First-principles data

## AgPo (P63/mmc)
DFT (r2SCAN) results
density ρ: 9.75 g/cm3
E<sub>hull</sub> (compound itself excluded from the hull): 56 meV/atom
crystal binding energy relative to isolated atoms: 2.48 eV per atom
N(E<sub>F</sub>): 0.55 per eV per atom

## Bi<sub>2</sub>Cu<sub>4</sub>Sb<sub>2</sub>O<sub>4</sub>S<sub>5</sub> (I4/mmm, tetragonal)
r2SCAN+rVV10 results
density ρ: 6.84 g/cm3
E<sub>hull</sub> (compound itself excluded from the hull): 110 meV/atom
crystal binding energy relative to isolated atoms: 3.85 eV per atom
N(E<sub>F</sub>): 0.32 per eV per atom

## CaHf<sub>2</sub>Be<sub>3</sub> (R-3m, rhombohedral)
DFT (r2SCAN) results
total magnetic moment per atom: 0.00 μB/atom

## Cs2InAlF6 (Fm-3m)
DFT (r2SCAN) results
atomic volume: 18.3 Å³ per atom